Computed values

| formula | space group | system | theory | remark | ⁶⁹Ga isotropic hyperfine coupling [MHz] | b(⁶⁹Ga) (axial hf term, A∥ = a + 2b) [MHz] |
|---|---|---|---|---|---|---|
| GaN | - | Ca_Ga defect, charge 0, spin 1/2, about Cs symmetry, nucleus: Ga with 4 N at 1.93 to 1.95 Å, 3.38 Å from the atom with the most spin | PBEsol on HSE06 geometries | the isotropic part lacks core polarization | -14.7 | 0.56 |
| beta-Ga2O3 | C2/m | Fe on Ga's site next to Zn on Ga's site, charge 0, spin 2, on the Ga site with 4 O at a mean 1.84 Å and the Ga site with 6 O at a mean 2.00 Å, about C1 symmetry, nucleus: Ga with 6 O at 1.92 to 2.06 Å, 3.07 Å from the atom with the most spin | r²SCAN on HSE06 geometries | the isotropic part lacks core polarization; in a test radical the isotropic part was over 25% off the all-electron value | 10.9 | 1.23 |
| GaP | - | Cd_Ga–H_i, charge -1, spin 1/2, about C3v symmetry, nucleus: Ga with 4 P at 2.33 to 2.37 Å, 7.75 Å from the atom with the most spin, mean of 3 alike | DD-PBE0 on HSE06 geometries | this charge is never the stable one; the isotropic part lacks core polarization | 46.7 | 1.63 |